Computed values

At the HSE06 level, Au1 Pt5 (P-62m) (in the Pt5Cu lattice) shows a mean density of states in a window of roughly ±0.2 eV centred on EF of 1.169 states/eV per atom. At the SOGGA level, LaYCuZn (F-43m) shows a formation energy per atom of -0.17 eV per atom.